Calculations on Ge on Si's site next to a vacancy of Si in diamond cubic Si [Fd-3m] (charge +1, spin 1/2, about Cs symmetry, nucleus: Ge with 3 Si at 2.40 to 2.44 Å, part of the defect, 3.78 Å from the atom with the most spin) with hybrid DFT (HSE06) (remark: sensitive to the k-mesh; the isotropic part lacks core polarization) yield a ⁷³Ge A-tensor principal component with the smallest absolute value of -25.3 MHz, an intermediate-magnitude principal value of the ⁷³Ge hyperfine tensor of -26.1 MHz and a largest-magnitude principal value of the ⁷³Ge hyperfine tensor of -33.2 MHz.

Calculations on the reaction Ta-O + H2O → Ta-OH + H-O of one molecule with one Ta-O bond in Ta2O5 in the amorphous state (transition state for one 2.06 Å Ta–O bond chosen for a low TS energy, attacked Ta bonded to 5 O, leaving O bonded to 2 Ta with a bond angle of 139°) with r2SCAN+rVV10 (remark: a learned potential made the glass; other bonds change too; the attacked bond doesn't fully break) yield a net atomic charge on the attacked Ta (Bader) of 2.89 e, a Bader charge of the leaving oxygen of -1.24 e, a net Bader charge on the reacting molecule's O of -1.28 e and a QTAIM charge of the transferred H atom of 0.66 e.